Computed values

Compound; Space group; Case; Functional; Result
VZrS2Se2; C2/m; -; BEEF-vdW; calculated Eg 0.00 eV
BaCaPb4; Pnma; -; DFT (PBEsol); mean density of states in a window of roughly ±0.4 eV centred on EF 0.517 states/eV per atom
HfCoNiSi3; R3m; +0.5% biaxial strain in the (0001) plane; HSE06 hybrid DFT; mean density of states in a window of roughly ±0.2 eV centred on EF 0.236 states/eV per atom
Ca2OPo; P4/nmm; -; DFT (PBEsol); "VRH shear modulus G 24.32 GPa; polycrystalline Young's modulus (Hill) 63.20 GPa; C11 87.91 GPa; C12 70.28 GPa; C13 17.51 GPa"